DFT results

[DFT (r2SCAN)] Hf3MgN4 (I4/mmm, #139), under uniaxial strain of +2.25% in the [001] direction (remark: doubtful): E(ε) − E(0) = 7.498 meV per atom